- Rh2Pd13 (P-1, triclinic): DFT (PBEsol) density of states within about 0.4 eV of the Fermi level 1.697 states/eV per atom
- HfFe4Pt (F-43m): rMS-RPBEl density of states within about 0.4 eV of the Fermi level 0.823 states/eV per atom, spin polarisation near the Fermi level -28.46 %, largest spin moment on one atom 2.129 μB
- ZrTi2VN4 (F222): AM05 density of states within about 0.4 eV of the Fermi level 0.540 states/eV per atom, largest spin moment on one atom 1.077 μB
- Ca2Ru2O7 (I41/amd, tetragonal), Ta incorporated on the Ru sublattice, 1 in every 8 substituted: TM density of states within about 0.4 eV of the Fermi level 0.621 states/eV per atom
- Fe6GaAl (P4/mmm): PBEsol+SOC density of states within about 0.4 eV of the Fermi level 0.699 states/eV per atom, largest spin moment on one atom 2.349 μB, largest orbital moment on one atom, in size 0.064 μB
- Ga6N5As (Cm, monoclinic): v2-sregTM density of states within about 0.4 eV of the Fermi level 0.038 states/eV per atom
- TaMo3 (P4/mmm), Pb substituting for Mo (site 1 of 4), 1 in 24: HSE06 hybrid DFT density of states within about 0.4 eV of the Fermi level 0.419 states/eV per atom
- YTiAu6 (Pmm2, orthorhombic), neutral Au vacancy (site 2 of 4), 32-atom supercell: MS0 density of states within about 0.4 eV of the Fermi level 0.470 states/eV per atom
- ScMn4P2 (P42/mnm): r2SCAN+rVV10 density of states within about 0.4 eV of the Fermi level 0.816 states/eV per atom
- LuRhSn (P31m), Cu substituting for Rh (next to 6 Lu and 3 Sn), 1 in 9: r2SCAN+SOC density of states within about 0.4 eV of the Fermi level 0.446 states/eV per atom
- D03 Fe3Ga: AM05 (remark: doubtful: the average over energy may be far from the value at the Fermi level itself, and can even change the other way) density of states within about 0.4 eV of the Fermi level 0.985 states/eV per atom, spin polarisation near the Fermi level -28.27 %
- CaPd2Sn (P63/mmc): v2-sregTM density of states within about 0.4 eV of the Fermi level 0.506 states/eV per atom
- Ti2CGe (R-3m): rMS-RPBEl density of states within about 0.4 eV of the Fermi level 0.520 states/eV per atom
- Fe3Pd2Ni2 (P-1, triclinic): DFT (PBEsol) density of states within about 0.4 eV of the Fermi level 0.991 states/eV per atom, spin polarisation near the Fermi level -52.56 %, largest spin moment on one atom 2.795 μB
- Ag5Al7 (Cmmm), Sn substituting for Al (next to 7 Ag and 5 Al), 14.3% Sn: MS1 density of states within about 0.4 eV of the Fermi level 0.277 states/eV per atom
- Ta4WSe10, nanosheet: HSE06 hybrid DFT density of states within about 0.4 eV of the Fermi level 0.285 states/eV per atom
- A15 V3Pd, Nb incorporated on the Pd sublattice, 1 in every 8 substituted: mBEEF density of states within about 0.4 eV of the Fermi level 1.168 states/eV per atom
- VCo3 (Pm-3m), Rh substituting for Co, 1 in 24: GAM density of states within about 0.4 eV of the Fermi level 1.201 states/eV per atom
- beta′-TiNi2Al, Si incorporated on the Al sublattice, 1 in every 8 substituted: DFT (PBEsol) density of states within about 0.4 eV of the Fermi level 0.756 states/eV per atom
- HfMn2O3 (P-62c, hexagonal): DFT-LDA density of states within about 0.4 eV of the Fermi level 0.536 states/eV per atom, spin polarisation near the Fermi level 5.67 %, largest spin moment on one atom 3.564 μB
- Ti2S3 (P-31c, trigonal), neutral Ti self-interstitial, 40-atom supercell: r2SCAN-L density of states within about 0.4 eV of the Fermi level 0.745 states/eV per atom
- γ-TiCu, Mn incorporated on the Ti sublattice, 1 in every 16 substituted: optPBE-vdW density of states within about 0.4 eV of the Fermi level 0.669 states/eV per atom, spin polarisation near the Fermi level 6.49 %, net spin moment of the cell 2.284 μB, largest spin moment on one atom 2.935 μB
- Sc8Si3Te4Se (R-3m, rhombohedral), neutral Si self-interstitial, 32-atom supercell: r2SCAN+D3(BJ)-ATM density of states within about 0.4 eV of the Fermi level 0.401 states/eV per atom
- Pa3P4 (I-43d, cubic), Se incorporated on the P sublattice, 1 in every 16 substituted: DFT (PBEsol) density of states within about 0.4 eV of the Fermi level 1.331 states/eV per atom